Simulation summary

* Ti2TaZn6 (space group P6/mmm): r2SCAN mean Bader effective charge Q<sub>B</sub> of Ti 1.20 e, mean Bader effective charge Q<sub>B</sub> of Ta 0.82 e, mean Bader effective charge Q<sub>B</sub> of Zn -0.54 e
* CaCu<sub>4</sub>Rh<sub>2</sub> (space group I4/mmm): r2SCAN mean Bader effective charge Q<sub>B</sub> of Ca 1.38 e, mean Bader effective charge Q<sub>B</sub> of Rh -0.47 e, mean Bader effective charge Q<sub>B</sub> of Cu -0.11 e
* BaF<sub>7</sub>Zn<sub>2</sub> (space group P2<sub>1</sub>/c): r2SCAN mean Bader effective charge Q<sub>B</sub> of Ba 1.77 e, mean Bader effective charge Q<sub>B</sub> of Zn 1.64 e, mean Bader effective charge Q<sub>B</sub> of F -0.72 e
* Br<sub>3</sub>Cs<sub>2</sub>F<sub>2</sub>Rb<sub>3</sub> (space group I4/mmm): r2SCAN+rVV10 mean Bader effective charge Q<sub>B</sub> of Cs 0.87 e, mean Bader effective charge Q<sub>B</sub> of Rb 0.86 e, mean Bader effective charge Q<sub>B</sub> of Br -0.86 e, mean Bader effective charge Q<sub>B</sub> of F -0.88 e